First-principles data

a collision-limit estimate on r2SCAN-D4//PBE0-D3(BJ) gives the gas-phase reaction GaEt3(OH2) → GaEt3 + H2O (remark: not checked against measurements) an upper-limit estimate of log10(k_∞ / s⁻¹) at T = 200 °C of 12.4 and an upper-limit estimate of log10(k_∞ / s⁻¹) at T = 300 °C of 13.0. a collision-limit estimate on ωB97M(2)//PBE0-D3(BJ) gives the gas-phase reaction AlCl3(PH3) → AlCl3 + PH3 (remark: not checked against measurements) an upper-limit estimate of log10(k_∞ / s⁻¹) at T = 200 °C of 8.9, an upper-limit estimate of log10(k_∞ / s⁻¹) at T = 300 °C of 10.3 and an upper-limit estimate of log10(k_∞ / s⁻¹) at T = 400 °C of 11.3. a collision-limit estimate on CCSD(T)//PBE0-D3(BJ) predicts that the gas-phase reaction Cr(CO)5 → Cr(CO)4 + CO (remark: not checked against measurements) has an upper-limit estimate of log10(k_∞ / s⁻¹) at T = 200 °C of 0.4, an upper-limit estimate of log10(k_∞ / s⁻¹) at T = 300 °C of 3.6 and an upper-limit estimate of log10(k_∞ / s⁻¹) at T = 400 °C of 5.7. a collision-limit estimate on CCSD(T)//PBE0-D3(BJ) predicts that the gas-phase reaction [TaH5]2 → 2 TaH5 (remark: not checked against measurements) has an upper-limit estimate of log10(k_∞ / s⁻¹) at T = 200 °C of -15.6, an upper-limit estimate of log10(k_∞ / s⁻¹) at T = 300 °C of -9.7 and an upper-limit estimate of log10(k_∞ / s⁻¹) at T = 400 °C of -5.5. a collision-limit estimate on r2SCAN-D4//PBE0-D3(BJ) gives the gas-phase reaction AsI3 → AsI2 + I (remark: not checked against measurements) an upper-limit estimate of log10(k_∞ / s⁻¹) at T = 200 °C of -2.7, an upper-limit estimate of log10(k_∞ / s⁻¹) at T = 300 °C of 0.8 and an upper-limit estimate of log10(k_∞ / s⁻¹) at T = 400 °C of 3.2. a collision-limit estimate on CCSD(T)//PBE0-D3(BJ) predicts that the gas-phase reaction TaF4(SH) → TaF4 + SH (remark: not checked against measurements) has an upper-limit estimate of log10(k_∞ / s⁻¹) at T = 200 °C of -18.4, an upper-limit estimate of log10(k_∞ / s⁻¹) at T = 300 °C of -12.1 and an upper-limit estimate of log10(k_∞ / s⁻¹) at T = 400 °C of -7.7. a collision-limit estimate on CCSD(T)//PBE0-D3(BJ) gives the gas-phase reaction PtCl2(cod) → PtCl(cod) + Cl (cod: 1,5-cyclooctadiene) (remark: not checked against measurements) an upper-limit estimate of log10(k_∞ / s⁻¹) at T = 200 °C of -20.9, an upper-limit estimate of log10(k_∞ / s⁻¹) at T = 300 °C of -14.1 and an upper-limit estimate of log10(k_∞ / s⁻¹) at T = 400 °C of -9.4. a collision-limit estimate on PBE0-D3(BJ) gives the gas-phase reaction Ti(NCO)(OMe)3 → Ti(OMe)3 + NCO (remark: not checked against measurements) an upper-limit estimate of log10(k_∞ / s⁻¹) at T = 200 °C of -25.9, an upper-limit estimate of log10(k_∞ / s⁻¹) at T = 300 °C of -17.8 and an upper-limit estimate of log10(k_∞ / s⁻¹) at T = 400 °C of -12.1. a collision-limit estimate on r2SCAN-D4//PBE0-D3(BJ) gives the gas-phase reaction IrCp(C4H6) → IrCp + butadiene (C4H6: butadiene) (remark: not checked against measurements) an upper-limit estimate of log10(k_∞ / s⁻¹) at T = 200 °C of -28.9, an upper-limit estimate of log10(k_∞ / s⁻¹) at T = 300 °C of -20.2 and an upper-limit estimate of log10(k_∞ / s⁻¹) at T = 400 °C of -14.1. a collision-limit estimate on CCSD(T)//PBE0-D3(BJ) gives the gas-phase reaction MnBr(CO)5 → Mn(CO)5 + Br (remark: not checked against measurements; a large T1 diagnostic) an upper-limit estimate of log10(k_∞ / s⁻¹) at T = 200 °C of -13.5, an upper-limit estimate of log10(k_∞ / s⁻¹) at T = 300 °C of -8.2 and an upper-limit estimate of log10(k_∞ / s⁻¹) at T = 400 °C of -4.4. a collision-limit estimate on ωB97M(2)//PBE0-D3(BJ) predicts that the gas-phase reaction MnCp(CO)2(py) → MnCp(CO)2 + pyridine (py: pyridine) (remark: not checked against measurements; far from the other functionals; a ground state's spin is unsure) has an upper-limit estimate of log10(k_∞ / s⁻¹) at T = 200 °C of -3.7, an upper-limit estimate of log10(k_∞ / s⁻¹) at T = 300 °C of 0.5 and an upper-limit estimate of log10(k_∞ / s⁻¹) at T = 400 °C of 3.5. a collision-limit estimate on ωB97M-V//PBE0-D3(BJ) gives the gas-phase reaction Si(tBu)F3 → SiF3 + tBu (remark: not checked against measurements) an upper-limit estimate of log10(k_∞ / s⁻¹) at T = 200 °C of -22.5, an upper-limit estimate of log10(k_∞ / s⁻¹) at T = 300 °C of -15.1 and an upper-limit estimate of log10(k_∞ / s⁻¹) at T = 400 °C of -9.8.